{"formula": "NiAlGa (76.7% Ga)", "sg": "Pm-3m", "case": "random alloy", "xc": "DFT-r2SCAN", "mean nearest-neighbor Ni–Al bond distance [Å]": 2.49, "mean nearest-neighbor Ni–Ga bond distance [Å]": 2.49}
{"formula": "Fe2VAl", "sg": "Fm-3m", "case": "(110) surface, ending in Fe2VAl over Fe2VAl, from the bulk band edges", "xc": "DFT-r2SCAN", "CBM depth below vacuum [eV]": 4.63}
{"formula": "ordered MgBr0.5Cl1.5", "sg": "R-3m", "case": "S_Cl defect", "xc": "r²SCAN+rVV10 with HSE06 band edges", "(+/0) defect level above the top of the valence band [eV]": 1.08, "(+/0) defect level below the bottom of the conduction band [eV]": 5.44, "(0/-) defect level above the top of the valence band [eV]": 2.56, "(0/-) defect level below the bottom of the conduction band [eV]": 3.96}
{"formula": "SrNb5Se8", "sg": "C2/m", "case": "(100) surface, ending in 0.5 Se (out of 2 Se) over SrNb, 2 Se and Nb", "xc": "DFT-r2SCAN", "vacuum work function [eV]": 3.45}
{"formula": "Rb2TbYO4", "sg": "P-3m1", "case": "Rb vacancy", "xc": "r²SCAN with HSE06 band edges", "remark": "further charges may be stable", "zero-phonon line energy E_ZPL for capture of an electron by the defect with charge 0 [eV]": 4.49, "dFC (electron capture, initial charge state 0) [eV]": 0.96, "mean energy of the phonons coupled to electron capture by a center of charge 0 [meV]": 45, "lower bound on the electron–phonon coupling strength (Huang–Rhys S) for electron capture at defect charge 0": 21.4, "classical CC-diagram barrier to nonradiative electron trapping by a defect of charge 0 [eV]": 3.25, "vertical emission energy for radiative electron capture by the 0 state [eV]": 3.53}
{"formula": "Rh3NiV2", "sg": "Cmmm", "case": "(1 1 0) surface, a half layer of Ni termination above Rh", "xc": "DFT-r2SCAN", "surface energy σ [J m-2]": 2.78}
{"formula": "quaternary Heusler GaCoFeCr", "case": "(1 1 0) surface, GaCoFeCr termination above GaCoFeCr", "xc": "DFT-r2SCAN", "surface energy σ [J m-2]": 2.10}
{"formula": "HgCd3Se4", "sg": "P-43m", "case": "Hg vacancy", "xc": "DFT-HSE06", "(2+/0) defect level above the top of the valence band [eV]": 0.48, "(2+/0) defect level below the bottom of the conduction band [eV]": 0.58, "(0/2-) defect level above the top of the valence band [eV]": 0.55, "(0/2-) defect level below the bottom of the conduction band [eV]": 0.52}